crystal  symmetry  system  theory  remark  work function [eV]
HfZrCS  R3m  (11$\bar{2}$0) facet, 6.7 Å film  DFT-r2SCAN  -  3.53
TiNi2Si3  I4/mmm  (101) surface, 3.7 Å film  AM05  doubtful  4.37
Hf$_3$S$_2$SeTe$_3$  -  2D sheet  DFT (LDA)  -  4.95
PdNi$_2$P  Cmcm  (001) facet, 6.5 Å film  DFT-HSE06  -  4.09
V$_4$Pt  R$\bar{3}$m  (10$\bar{1}$1) facet, 3.5 Å film  DFT-PBEsol  -  4.01
Hf2ZrNbN4  P-6m2  (11-20) surface, 4.6 Å film  DFT-HSE06  -  3.84
BaNiGa$_3$  I4mm  (100) facet, 4.4 Å film  DFT-HSE06  -  2.96
Y$_3$Cu$_2$Zn$_4$  C2/m  (001) facet, 15.1 Å film  DFT-PBEsol  -  3.19